Calculated properties

AlHfO6Sr2 (Fm-3m) was studied in HSE06, where its lowest zone-centre optic mode frequency (negative when imaginary) equals 85.44 1/cm.
Ti2CSi (Pmn21) was studied in PBEsol, where its ΔEf equals -0.61 eV atom⁻¹.
AsRuTa (F-43m) was studied in r2SCAN (remark: doubtful), where its electron effective mass m* equals 0.25 m0.
CsNaS (R-3m) was studied in HSE06 (remark: doubtful), where its harmonic average of the effective mass of holes over crystal directions equals 3.966 m0.
Within PBEsol, MoNiTi (I4mm) (remark: without LO-TO splitting) is found to have a highest-frequency Γ mode without LO–TO splitting of 263 1/cm.
Within r2SCAN, Al2InN3 (P3m1) is found to have a volume of 12.1 Å³ per atom.
As4Ba3Be2 (C2/m) was studied in PET-MAD-S 1.6 (machine-learned potential) (remark: without LO-TO splitting), where its highest-frequency Γ mode without LO–TO splitting equals 440 1/cm.
Within HSE06, Cu7Si (Fm-3m) is found to have a lowest zone-centre optic mode frequency (negative when imaginary) of 82.16 1/cm.
Within PET-OMat-S (machine-learned potential), Hg2SeTe2Zn (Imm2) is found to have a lowest zone-centre optic mode frequency (negative when imaginary) of 19.00 1/cm.
H2IRbS (Pmma) was studied in HSE06, where its calculated VBM–CBM gap equals 4.81 eV.
N2SiZn (P3m1) was studied in MACE-MPA-0 (machine-learned potential), where its ΔEf equals -0.54 eV atom⁻¹.
Within r2SCAN+D3(BJ), Bi2OS2 (Ibam) (strained +1.5% in shear between [100] and [001]) is found to have an E_strain of 0.157 meV/atom and a shear stress component of 0.184 GPa.
Within PBEsol, AuCa2Pd (Immm) is found to have a N(E) within ~0.4 eV of EF of 0.442 states/eV per atom.
Within PET-OMat-S (machine-learned potential), AsBi3Ca2Sr2Zn2 (Cm) is found to have a G_Hill of 22.26 GPa, a polycrystalline Young's modulus (Hill) of 55.05 GPa, an ω_max(Γ) of the simulation cell of 221.1 1/cm, an excess enthalpy over a mechanical mixture of Cmc21 SrCaZnAs2 and Cmc21 SrCaZnBi2 of 9.872 meV/atom, a ν (Hill average) of 0.237 and an isotropic aggregate VP of 3.292 km s⁻¹.
Ge3Y (Cmcm) ((010) in-plane biaxial strain of +2.4%) was studied in r2SCAN (remark: without LO-TO splitting), where its highest-frequency Γ mode without LO–TO splitting equals 256 1/cm.
HfO2 (Pca21) (-0.5% uniaxial strain along [100]) was studied in PET-OMAD-S (machine-learned potential), where its E_strain equals 0.294 meV/atom and its uniaxial stress (tension positive) equals -1.685 GPa.
Within PBEsol, MgSe4Te2Zn5 (P31m) is found to have an electron effective mass m* of 0.12 m0.
K2Li2PtO4 (C2/m) (-0.5% uniaxial strain along [001]) was studied in r2SCAN, where its calculated min. direct gap equals 1.800 eV.
Within r2SCAN+SOC, BaSrMg4Ag6 (P6/mmm) is found to have a volume of 23.3 Å³ per atom.
Within PBEsol, CsI2 (C2/m) is found to have a low-frequency dielectric constant of 10.9.
CuGa2AsS2 (I-4m2) (-1% uniaxial strain along [100]) was studied in PET-MAD-S 1.6+D3(BJ) (machine-learned potential), where its lowest zone-centre optic mode frequency (negative when imaginary) equals 71.59 1/cm.
AsGeRu2Sr (I4mm) ((001) in-plane biaxial strain of +2%) was studied in r2SCAN, where its unit cell dimension a equals 4.338 Å, its lattice parameter c equals 10.43 Å, its ρ_calc equals 7.401 g/cm3, its average distance from each atom to its closest neighbor equals 2.628 Å, its shortest As–X distance (X in the first shell) equals 2.438 Å and its distance from As to its farthest first-shell neighbor equals 2.438 Å.
CrTa2 (P4/nmm) was studied in HSE06, where its lowest zone-centre optic mode frequency (negative when imaginary) equals 56.13 1/cm.
half-Heusler PtSbSc was studied in RPA@r2SCAN, where its ΔEf equals -1.24 eV atom⁻¹.